Formula & Symmetry & Functional & Result \\
\hline
PdCl$_{3}$F & #8 & PBEsol & DOS within ~0.4 eV of E$_{F}$ 0.600 states/eV per atom; highest zone-center phonon frequency of the computed cell 584.4 cm-1; ΔH$_{mix}$ relative to PdF$_{4}$ (I41md) and PdCl$_{4}$ (I41md) 4.217 meV per atom \\
MoPt intermetallic & #11 & r2SCAN & DOS within ~0.2 eV of E$_{F}$ 0.790 states/eV per atom; ħω_p (directional average) 6.221 eV; ⟨ρλ⟩ (orientational average) 7.044 10⁻¹⁶ Ω m² \\